First-principles data

Crystal, Symmetry, System, Functional, Remark, Result
tetragonal TiAl3, I4/mmm, "Cr impurity, rich limits set by the pure elements or spontaneous vacancies, ignoring other compounds", DFT-r2SCAN, this method missed its lab check; this route is in doubt, "equilibrium activation energy of diffusion by Al vacancies, from its most stable site (Ti-rich) 2.80 eV; equilibrium activation energy of diffusion by Al vacancies, from its most stable site (Al-rich) 5.12 eV"
cubic RuAl, Pm-3m, "Ir impurity, rich limits set by the pure elements or spontaneous vacancies, ignoring other compounds", RPBE on r2SCAN geometries, the same calculation in r2SCAN missed its lab check; this route is in doubt, "equilibrium activation energy of diffusion by Al vacancies, from its most stable site (Ru-rich) 6.60 eV; equilibrium activation energy of diffusion by Al vacancies, from its most stable site (Al-rich) 10.41 eV"
trigonal Ni2Al3, P-3m1, "Rh impurity, rich limits set by the pure elements or spontaneous vacancies, ignoring other compounds", DFT-r2SCAN, this method missed its lab check; this route is in doubt, "equilibrium activation energy of diffusion by Al vacancies, from its most stable site (Ni-rich) 3.92 eV; equilibrium activation energy of diffusion by Al vacancies, from its most stable site (Al-rich) 7.65 eV"
cubic PtAl2, Fm-3m, "In impurity, rich limits set by the pure elements or spontaneous vacancies, ignoring other compounds", DFT-r2SCAN, this method missed its lab check, "equilibrium activation energy of diffusion by Al vacancies, from its most stable site (Pt-rich) 1.84 eV; equilibrium activation energy of diffusion by Al vacancies, from its most stable site (Al-rich) 3.85 eV"